Simulation summary

AuPSeS [P1] by r2SCAN+D3(BJ) (remark: doubtful: the gap is so narrow that the bands may be inverted) -> conduction-band effective mass 0.32 m_0
K3H2F [I4/mmm] by MVS -> conduction-band effective mass 1.13 m_0
tetragonal magnesium gallium selenide [#111] by PBEsol+D3(BJ) -> conduction-band effective mass 0.17 m_0
CsBaCO3F [P-6m2] by LDA -> conduction-band effective mass 0.52 m_0
orthorhombic Rb$_{2}$NaAgTiSe$_{4}$ [#21] by r2SCAN+D3(BJ)-ATM -> conduction-band effective mass 1.36 m_0
Rb3AgI2 [Immm] by WC (remark: doubtful) -> conduction-band effective mass 0.67 m_0
orthorhombic InAl$_{4}$SbAs$_{4}$ [#44] by r2SCAN -> conduction-band effective mass 0.19 m_0
tetragonal LiZn$_{2}$GaO$_{4}$ [#121] by PBEsol+SOC -> conduction-band effective mass 0.27 m_0
monoclinic RbKAuBi [#11] by PBEsol -> conduction-band effective mass 0.39 m_0
Li2LaAlO4 [I-42m] by MN12-L -> conduction-band effective mass 0.52 m_0
Sr2SnSiO6 [P21] by r2SCAN -> conduction-band effective mass 0.47 m_0
triclinic CdPb$_{3}$Ga$_{4}$O$_{10}$ [#1] by r2SCAN -> conduction-band effective mass 0.69 m_0
ZrSn2S5Se [P3m1] by sX-LDA -> conduction-band effective mass 0.60 m_0
RaP2O6 [P-31m] by LDA -> conduction-band effective mass 0.50 m_0
triclinic HgGaI$_{4}$ [#2] by vdW-DF3-opt1 (remark: doubtful) -> conduction-band effective mass 1.23 m_0
tetragonal AgCd$_{2}$GaS$_{4}$ [#121] by r2SCAN+D3(BJ)-ATM -> conduction-band effective mass 0.16 m_0